Simulation summary

Q: What does transition-state theory on HSE06-D3(BJ)//r²SCAN+rVV10 (no better than guessing on published processes) give for the initial uptake of bis(ethylcyclopentadienyl)ruthenium after the inhibitor acetylacetone (enol) (100 Pa; a layer with a one-molecule gap in each cell wherever it stays) on Cu2O(100) (native Cu oxide model, 5.6 bridging OH/nm²) vs. methylated a-SiO2 (SiOCH model, 2.8 Si-CH3/nm² and 1.4 OH/nm²) (precursor pressure at the surface 10 Pa) (remark: r2SCAN+rVV10 missed its lab check on sticking probabilities; first steps on ideal surfaces, not a film's selectivity; one patch of a glass that a learned potential made; the slab may have a lower form; this approach missed its lab check on selectivity; uptake on SiOCH may be too high; uptake on oxidised Cu may be too low)?
A: The log10 of the uptake rate on oxidised Cu over that on SiOCH (250 °C) is 8.3 and the log10 of the uptake rate on oxidised Cu over that on SiOCH (350 °C) is 6.3.

Q: What does optB88-vdW//rev-vdW-DF2 give for the dissociation of adsorbed HCN into adsorbed CN and H on the Al/Co-terminated CoAl(110) surface (remark: the same calculation in rev-vdW-DF2 missed its lab check)?
A: The activation barrier from the adsorbed reactant is 1.01 eV and the energy of the transition state relative to the gas-phase reactant is -1.16 eV.

Task: estimate the PBEsol on r²SCAN+rVV10 geometries result for a free-standing α-PbO2-type (Pbcn) GeO2(001) slab with 4 cation layers (pristine surface, indexed using lattice parameters 4.3, 5.3 and 4.8 Å) (remark: not checked against measurements; it may have no barrier to the lower form; only metastable).
Answer: surface energy (mean of both faces) 1.55 J/m², energy relative to the bulk rutile (P42/mnm) phase 652.1 meV per cation and magnitude of the difference between its faces' vacuum levels 0.00 eV

Q: What does PBE0-D3(BJ) on r²SCAN+rVV10 geometries give for the reaction Si-N + HF → Si-F + H-N of one molecule with one Si-N bond in Si4O5N2 (amorphous) (averaged over 3 representative bonds) (remark: the same calculation in r2SCAN+rVV10 missed its lab check on reaction energies; a learned potential made the glass; at some sites the attacked bond doesn't fully break)?
A: The reaction energy (from the free gas and the empty glass, negative if favourable) is 0.21 eV.

Q: What does r²SCAN ΔSCF give for a Ga atom (neighbours O at 1.85, 1.94, 2.05 and 2.10 Å; H at 1.59 Å; nearest metal Zn at 3.14 Å; 1.59 Å from the defect) at interstitial H (charge -1; as H on metal; nearest metals Ga at 1.6 Å, Ga at 2.4 Å, Zn at 2.4 Å, Zn at 2.9 Å and In at 3.2 Å) in amorphous In-Ga-Zn oxide (In:Ga:Zn = 5:1:6) (remark: not checked against measurements; a learned potential made the glass; usually not the lowest form at this charge; without the cell's charged background, about 0.2 eV higher per unit of positive charge)?
A: The core-level Ga 2p binding-energy shift (relative to its element's mean in the defect-free film) is -0.35 eV.

Q: What does RPBE//r²SCAN+rVV10 give for the reaction Ru(EtCp)(dmpd) → Ru(dmpd)* + EtCp* (Ru(EtCp)(dmpd) = (2,4-dimethylpentadienyl)(ethylcyclopentadienyl)ruthenium) on bare TiN(100) slab (1.16 nm² supercell) (remark: r2SCAN+rVV10 missed its lab check on barriers; a higher saddle may lie on the way; a lower path may exist; crowded by its periodic images; its electronic state is in doubt)?
A: The activation barrier (from the adsorbed state) is 2.39 eV.

Q: What does r²SCAN+rVV10 give for the reaction SiH4(g) + Cl* → SiH3* + HCl(g) (exchange with a surface group; the two bonds swap partners) at a surface Ge atom next to Si on Cl/Si(001)-(2×1) (2.36 nm² surface cell) (remark: other bonds change too; the saddle covers only a later part of the step)?
A: The zero-point correction to the activation barrier (from the adsorbed state) is -0.05 eV and the zero-point correction to the transition-state energy (relative to the separated reactants) is -0.02 eV.

Task: estimate the LDA on r²SCAN geometries result for slip by 1/2[1-10] on (111) in InAs (F-43m) (in the shuffle set, under 2% compressive biaxial strain in the plane) (remark: not checked against measurements).
Answer: unstable stacking fault energy (also relaxed sideways) 626 mJ/m²

Q: What does CCSD(T)//ωB97X-D3(BJ) give for the gas-phase reaction e + ZnH(OH) → Zn(OH) + H⁺ + 2e (remark: not checked against measurements)?
A: The thermochemical threshold energy at 0 K is 17.09 eV.

Q: What does PW6B95-D3(BJ)//ωB97X-D3(BJ) give for the product complex of the gas-phase ligand exchange Al(CH3)3 + AlI3 → Al(CH3)2I + Al(CH3)I2 (singlet) (remark: not checked against measurements)?
A: The enthalpy at 298 K relative to the separated reactants is -146.3 kJ/mol.

Task: estimate the ωB97X-D3(BJ) result for gaseous SeOF4⁻ (doublet, anion of: tetrafluorooxoselenium).
Answer: zero-point energy 0.303 eV, lowest harmonic wavenumber 146 cm-1 and highest harmonic wavenumber 1029 cm-1

Task: estimate the HSE06 on r²SCAN geometries result for Si3Ge (P-4m2) with Ga on 4.17% of the Si sites (1.5×10²¹ cm⁻³) (ordered alloy, periodic array of neutral dopants, site beside 2 Si and 2 Ge, at the undoped r2SCAN lattice, site symmetry mm2, no spin-orbit coupling) (remark: not checked against measurements; another form is close in energy, and other methods may prefer it).
Answer: Fermi level below the valence band edge (undoped host with as many holes in rigid bands) 0.423 eV and density of states at the Fermi level (undoped host with as many holes in rigid bands) 5.9e+21 per eV per cm³

Task: estimate the r²SCAN result for the F-Al pair (F(O)–Al(Hf)) in m-HfO2 (ground-state configuration in each charge state) (remark: not checked against measurements).
Answer: lowest principal value of the elastic dipole (positive if it expands the crystal) (charge 0) -10.7 eV, middle principal value of the elastic dipole (positive if it expands the crystal) (charge 0) -4.8 eV and highest principal value of the elastic dipole (positive if it expands the crystal) (charge 0) 0.9 eV

Q: What does r²SCAN give for a Zn atom (neighbours O at 1.93, 1.95 and 2.04 Å; H at 1.92 Å; nearest metal Zn at 2.95 Å; 1.92 Å from the defect) at an O vacancy holding one H (charge 0; as H on metal; the missing O was bonded to 2 Ga and 1 Zn; nearest metals Zn at 1.9 Å, Ga at 2.0 Å, Ga at 2.5 Å, Ga at 2.7 Å and Ga at 3.2 Å) in amorphous oxide of Ga and Zn in the atomic ratio 2:1 (remark: not checked against measurements; a learned potential made the glass; the isotropic part lacks core polarization; this form is never the stable one in HSE06)?
A: The isotropic ⁶⁷Zn hyperfine coupling is 21.1 MHz, the principal ⁶⁷Zn hyperfine value (smallest in size) is 18.9 MHz, the principal ⁶⁷Zn hyperfine value (middle in size) is 19.5 MHz and the principal ⁶⁷Zn hyperfine value (largest in size) is 24.8 MHz.

Q: What does LAK on r²SCAN geometries give for an O atom (bonded to 2 In, 1 Ga and 1 Zn; 3.69 Å from the defect) at an O vacancy holding one H (charge +1; as H on metal; the missing O was bonded to 1 Ga and 3 Zn; nearest metals Ga at 1.8 Å, Zn at 2.1 Å, Zn at 2.3 Å, Zn at 2.8 Å and Zn at 2.9 Å) in amorphous InGaZnO4 (cooled at 270 K/ps) (remark: such values missed their lab check; a learned potential made the glass)?
A: The quadrupole coupling C_Q of ¹⁷O is 3.07 MHz.

Q: What does HSE give for a Cr-on-Si substitution (Cr(Si)) in β-Si3N4 (charge -2, spin 2, about Cs symmetry, nucleus: N with 2 Si at 1.64 Å and 1 Cr at 2.00 Å, 2.0 Å from the atom with the most spin, mean of 2 alike)?
A: The isotropic ¹⁴N hyperfine coupling a is -1.27 MHz, the axial ¹⁴N hyperfine coupling b (A∥ = a + 2b) is -0.26 MHz, the quadrupole coupling eQVzz/h of ¹⁴N is 1.17 MHz, the field-gradient asymmetry η is 0.18, the net spin on the atom (in its Voronoi cell) is 0.062 electrons and the net s spin on the atom (in its PAW sphere) is -0.002 electrons.

Task: estimate the r²SCAN result for the Mo(110)/BCC Ta(110) coincidence interface doped with O (most stable site, 1 solute atom per 0.63 nm² of interface area, commensurate at 9:8 surface cells, rotation 19.5°, ε(Ta) = 1.1% and 1.1%) (remark: an idealized interface, with no sites tried inside the Ta; an atom of the conductor has entered the other material).
Answer: shortest O-Ta distance from the solute 1.99 Å, Bader charge of the O solute -1.41 e and Voronoi volume of the O solute 10.3 Å³

Task: estimate the ωB97M-V//ωB97X-D3(BJ) result for gaseous Ir(CO)3⁺ (cation of: tricarbonyliridium).
Answer: ground-state spin multiplicity 1

Task: estimate the LC-ωPBE-D3(BJ)/SMD//B3LYP-D4 result for the Si–N bond-breaking reaction between NH2O⁻ and a cluster mimicking silicon nitride (Si(NHSiH3)3-NH2) under aqueous conditions (associative attack at 1 molar etchant, with 3 more water molecules included explicitly) (remark: this method missed its lab check; the change with temperature is unreliable; a lower path may exist; ωB97M-V's Si-N barriers are far below those from measured etch rates).
Answer: log10 of the Eyring rate per bond in s⁻¹ (80 °C, 1 mol/L of etchant) 0.7

Task: estimate the r²SCAN on r²SCAN+rVV10 geometries result for a C atom (in C12H34N4Zr; bonded to 3 H and C; 1.3 Å above the adsorbate-free surface's top heavy atom; one of 3 alike) of reacted Zr(NEtMe)4 (turned into C12H34N4Zr (with H2 from the slab, on O)) on a-SiO2 with OH coverage of 4.1 nm⁻² (adsorbed at a surface density of 0.69 × 10¹⁴ per cm²) (remark: one small patch, and a learned potential made the glass; the surface is metastable, as it has a lower form; other products may be lower).
Answer: Bader charge of C (ground state) 0.02 e, Bader charge of C (with the core hole, counting its charge) -1.10 e, adsorbate's gain of Bader electrons with the core hole (which overstates the charge transfer) 0.05 and range of the initial-state C 1s shifts over the like atoms (highest less lowest) 0.22 eV

Task: estimate the HSE06 ΔSCF result for a Si atom (bonded to 1 O at 1.67 Å, 2 Si at 2.38 to 2.50 Å and 1 Ge at 2.46 Å; 1.3 Å from the defect's centre; 0.2 Å into the Si0.75Ge0.25 from the Si0.75Ge0.25/SiO2 interface at the channel's upper face) at an O vacancy (charge 0; at the Si0.75Ge0.25/SiO2 interface at the channel's upper face) in a stack of HfO2/SiO2/Si0.75Ge0.25(001) (channel strained to Si) (remark: atoms' shifts narrowly missed their lab check; one small model of the interface; the alloy is an ordered stand-in; the frozen core made Si's shifts 12% too large in test molecules).
Answer: core-level Si 2p binding-energy shift (relative to the mean line inside the Si0.75Ge0.25 without the defect) 1.32 eV

Q: What does PBE0-D3(BJ)//ωB97X-D3(BJ) give for the gas-phase dissociative electron attachment e⁻ + SiH2(OEt)2 → SiH(OEt)2⁻ + H (remark: not checked against measurements)?
A: The thermochemical threshold energy at 0 K is 2.62 eV.

Task: estimate the ωB97M-V/C-PCM//B3LYP-D4 result for NH2OH-induced Si-O bond rupture in the Si(OH)3-OSiH3 cluster model of SiO2 in aqueous media with the reagent's O as the donor atom (associative attack at 1 molar etchant, with 3 more water molecules included explicitly) (remark: this method missed its lab check).
Answer: Gibbs energy of the reactant complex relative to the separated reactants (25 °C) 14.3 kJ/mol, Gibbs energy of the first transition state relative to the separated reactants (Si-O forms, 25 °C) 48.2 kJ/mol, Gibbs energy of the first intermediate relative to the separated reactants (adduct, 25 °C) 40.2 kJ/mol, Gibbs energy of the second intermediate relative to the separated reactants (adduct, 25 °C) 87.4 kJ/mol and Gibbs energy of the product complex relative to the separated reactants (25 °C) 43.5 kJ/mol

Q: What does r²SCAN+rVV10 give for a free-standing (001) film of 6 cation layers cut from polar orthorhombic (Pca21) ZrO2 (polar axis c, with 4 H2O taken up on each face per 27 Å² cell, faces named by its polarization as cut) (remark: not checked against measurements; the film left that phase as it relaxed, and what it became depends on the search)?
A: The spacing between cation layers 1 and 2 (counted from the polarization's positive face) is 2.769 Å, the spacing between cation layers 2 and 3 (counted from the polarization's positive face) is 2.366 Å, the spacing between cation layers 3 and 4 (counted from the polarization's positive face) is 2.808 Å, the spacing between cation layers 4 and 5 (counted from the polarization's positive face) is 2.363 Å and the spacing between cation layers 5 and 6 (counted from the polarization's positive face) is 2.780 Å.